Simulation summary

[r2SCAN meta-GGA] Fe2Co4AlGe (R-3m): modulus of rigidity = 114 GPa, elastic modulus = 289 GPa
[r2SCAN+U] Zn4MnFe3O8 (P1): modulus of rigidity = 24 GPa, elastic modulus = 67 GPa
[r2SCAN meta-GGA] KNa2MnGa2O6(OH)4 (P1): modulus of rigidity = 15 GPa, elastic modulus = 38 GPa
[r2SCAN meta-GGA] KFe2P4 (I4/mmm): modulus of rigidity = 65 GPa, elastic modulus = 158 GPa
[r2SCAN meta-GGA] TiV3S4 (P-3m1): modulus of rigidity = 68 GPa, elastic modulus = 166 GPa
[r2SCAN meta-GGA] Co5Ga6 (Immm): modulus of rigidity = 79 GPa, elastic modulus = 202 GPa
[r2SCAN meta-GGA] Co2Pd3ZnAl3 (I4mm): modulus of rigidity = 57 GPa, elastic modulus = 152 GPa
[r2SCAN+rVV10] AsTe3 (Ia-3d): modulus of rigidity = 12 GPa, elastic modulus = 34 GPa
[r2SCAN meta-GGA] γ′-Fe4N (Pm-3m): modulus of rigidity = 21 GPa, elastic modulus = 60 GPa [lab value: Young's modulus = 159 GPa (γ')]
[GGA-PBEsol] LuFeAl2 (Cmcm): modulus of rigidity = 44 GPa, elastic modulus = 114 GPa
[r2SCAN meta-GGA] LiMnGe (F-43m): modulus of rigidity = 28 GPa, elastic modulus = 71 GPa
[r2SCAN meta-GGA] Ti4Mn2N (Fd-3m): modulus of rigidity = 83 GPa, elastic modulus = 204 GPa